Computed values

amorphous indium gallium zinc oxide with an atomic ratio of In:Ga:Zn = 1:1:2, metal with a share of the trapped electrons at an O vacancy holding one H (charge -1; with two electrons trapped on metals) | r2SCAN (remark: such values missed their lab check; a learned potential made the glass; some sites may ionize in a larger cell; some sites include a lasting rearrangement of the glass; most sites are probably less stable than at charge +1) | mean abs(C_Q) of ⁷¹Ga for 12 sites with Ga as that atom 22.5 MHz | smallest magnitude of the ⁷¹Ga quadrupole coupling constant C_Q over 12 sites where the metal is Ga 14.0 MHz | maximum magnitude of C_Q(⁷¹Ga) over 12 such Ga sites 32.5 MHz | 1σ width of the distribution of ⁷¹Ga quadrupolar coupling magnitudes C_Q over 12 sites where that atom is gallium 5.8 MHz
amorphous In-Ga-Zn oxide (In:Ga:Zn = 3:1:1), metal with a share of the trapped electrons at interstitial H (charge -1; with two electrons trapped on metals) | LAK on r2SCAN geometries (remark: such values missed their lab check; a learned potential made the glass; most sites may ionize in a larger cell; most sites include a lasting rearrangement of the glass; most sites are probably less stable than at charge +1) | mean abs(C_Q) of ⁷¹Ga for 9 sites with Ga as that atom 23.0 MHz | smallest magnitude of the ⁷¹Ga quadrupole coupling constant C_Q over 9 sites where the metal is Ga 11.0 MHz | maximum magnitude of C_Q(⁷¹Ga) over 9 such Ga sites 40.1 MHz | 1σ width of the distribution of ⁷¹Ga quadrupolar coupling magnitudes C_Q over 9 sites where that atom is gallium 10.2 MHz
amorphous In-Ga mixed oxide with a molar In-to-Ga ratio of 2:1, nearest metal to an H on metal at an O vacancy holding one H (charge -1; with two electrons trapped on metals) | HSE06 on r2SCAN geometries (remark: such values missed their lab check; a learned potential made the glass; most sites may ionize in a larger cell; some sites aren't minima in HSE06; some sites include a lasting rearrangement of the glass; most sites are probably less stable than at charge +1) | mean abs(C_Q) of ⁷¹Ga for 15 sites with Ga as that atom 16.1 MHz | smallest magnitude of the ⁷¹Ga quadrupole coupling constant C_Q over 15 sites where the metal is Ga 8.0 MHz | maximum magnitude of C_Q(⁷¹Ga) over 15 such Ga sites 35.5 MHz | 1σ width of the distribution of ⁷¹Ga quadrupolar coupling magnitudes C_Q over 15 sites where that atom is gallium 9.2 MHz | site-averaged size of the nuclear quadrupole coupling constant C_Q of ⁷¹Ga over 5 sites with 3 O and 1 H neighbors 18.2 MHz | site-averaged size of the nuclear quadrupole coupling constant C_Q of ⁷¹Ga over 8 sites with 4 O and 1 H neighbors 16.6 MHz